Calculations on TmAu₂ (0 0 1) [I4/mmm] (4.5 Å film) with PBEsol yield a work function of 4.6 eV.

With PET-OMat-S (machine-learned potential), we obtain for Ga₅N₂PAs₂ (112̄0) [R3m] (3.6 Å film) a surface energy of 0.2 J/m2.

With PET-OMat-S (machine-learned potential), we obtain for the (100) surface of Zr2AuGe2 [P4/mbm] (10.2 Å film) a surface energy of 1.4 J/m2.

With Stillinger-Weber (force field), we obtain for ordered CdSe₀.₂₅S₀.₇₅ [P4̄3m] a volume of 26 Å³/atom.

With r²SCAN, we obtain for Ga substituting for Ge in Ti2GeN [R-3m] (1 in 7) a substitution energy of -0.3 eV.

Calculations on vanadyl molybdate (0 1 0) [Cm] (9.3 Å film) with r²SCAN yield a work function of 5.0 eV.

With PBEsol, we obtain for Au₂GaSb (1 1 0) [I4̄2d] (6.4 Å film) (remark: doubtful: the cell's symmetry or starting geometry may have kept it from a lower structure) a surface energy of 0.5 J/m2.

Calculations on FeCo₃Pd₂ [P3̄m1] with r²SCAN+rVV10 (remark: doubtful: it includes the strain energy of another functional's geometry) yield a formation energy of 0.1 eV/atom.

Calculations on a Li-for-Zn substitution (site 1 of 3) in MgLa₂Zn₄Si₃ [C222] (1 in 12) with AM05 yield a density of states within about 0.4 eV of the Fermi level of 0.298 states/eV per atom.

With AM05, we obtain for matlockite-type BaFI (1 0 0) [P4/nmm] (6.9 Å film) an electron affinity of 0.7 eV.

With HSE06, we obtain for a neutral Sn vacancy (site 1 of 3) in Ca₂RhIr₃Sn₄ [P4̄m2] (30-atom cell, from the pure elements) (remark: doubtful: it includes the strain energy of another functional's geometry) a formation energy of 2.7 eV.

With BEEF-vdW, we obtain for a neutral Pb-on-Te antisite (site 2 of 4) in Pb3Sn3Se2Te4 [Cm] (36-atom cell, from the pure elements) (remark: doubtful: it includes the strain energy of another functional's geometry) a formation energy of 1.9 eV.

With r²SCAN, we obtain for LaAuAs [P3m1] a lattice constant a of 4.402 Å and a lattice constant c of 4.299 Å.

Calculations on PtPd₆Au₂ (1 0 0) [C2/m] (8.3 Å film) with r²SCAN yield a work function of 5.0 eV.

With PBEsol+SOC, we obtain for CoPd₃Ni₄ (1 0 0) [I4/mmm] (3.7 Å film) a work function of 5.0 eV.

With optB88-vdW, we obtain for La₃Ru₂Cu₄ (0 0 1) [C2/m] (8.0 Å film) a density of states within about 0.2 eV of the Fermi level of 0.510 states/eV per atom.